First-principles data

With PBE, we obtain for AuZnAl (space group F$\bar{4}$3m) a softest optical mode frequency at q = 0 (negative if unstable) of 150.2 cm-1.
Calculations on YScAlN3 (space group P3m1) (+1.2% uniaxial strain along [1-100]) with PET-OMAD-S (machine-learned potential) yield a softest optical mode frequency at q = 0 (negative if unstable) of 138.4 cm-1.
Calculations on Sr$_2$HfSnO$_6$ (space group Fm$\bar{3}$m) (at 2 GPa) with MACE-MPA-0 (machine-learned potential) yield a softest optical mode frequency at q = 0 (negative if unstable) of -165.1 cm-1.
Calculations on Al5P4As (space group I-4) (on the lattice of Al5P4Sb) with PET-OMat-S (machine-learned potential) yield a softest optical mode frequency at q = 0 (negative if unstable) of 140.7 cm-1.
With PBE, we obtain for a two-dimensional crystal of MoSSe (+1.2% uniaxial strain along a shortest lattice vector) a softest optical mode frequency at q = 0 (negative if unstable) of 198.6 cm-1.
With r2SCAN+D4, we obtain for ordered CdSe$_{0.75}$S$_{0.25}$ (space group P$\bar{4}$3m) a softest optical mode frequency at q = 0 (negative if unstable) of 43.65 cm-1.
With PET-MAD-S 1.6 (machine-learned potential), we obtain for LiAlPI (space group P6$_3$mc) a softest optical mode frequency at q = 0 (negative if unstable) of 20.25 cm-1.
Calculations on Rh (space group P6$_3$/mmc) with GFN1-xTB (tight binding) yield a softest optical mode frequency at q = 0 (negative if unstable) of 64.85 cm-1.
Calculations on InAlAsSb (space group P3m1) (-0.75% biaxial strain in the (10-10) plane) with PBEsol yield a softest optical mode frequency at q = 0 (negative if unstable) of 38.78 cm-1.
Calculations on Ta2O5 (space group Cmmm) with PBE yield a softest optical mode frequency at q = 0 (negative if unstable) of -33.06 cm-1.
Calculations on ordered Si$_{0.5}$Ge$_{0.5}$ (space group P3m1) with GFN1-xTB (tight binding) yield a softest optical mode frequency at q = 0 (negative if unstable) of 56.81 cm-1.
With PBEsol, we obtain for CaSrSn$_2$O$_6$ (space group P4/mmm) (at 12 GPa) a softest optical mode frequency at q = 0 (negative if unstable) of -225.3 cm-1.
Calculations on BaPbSn$_2$O$_6$ (space group Amm2) with MACE-MPA-0 (machine-learned potential) yield a softest optical mode frequency at q = 0 (negative if unstable) of -41.48 cm-1.
With SevenNet-0 (machine-learned potential), we obtain for ordered CdS$_{0.5}$Se$_{0.5}$ (space group P4/mmm) a softest optical mode frequency at q = 0 (negative if unstable) of 29.51 cm-1.
With rVV10, we obtain for ordered W$_{0.5}$Mo$_{0.5}$S$_3$ (space group Amm2) a softest optical mode frequency at q = 0 (negative if unstable) of -100.8 cm-1.
With MACE-MPA-0+D3(BJ) (machine-learned potential), we obtain for tetragonal BaTiO$_3$ (+3% biaxial strain in the (110) plane) a softest optical mode frequency at q = 0 (negative if unstable) of -186.3 cm-1.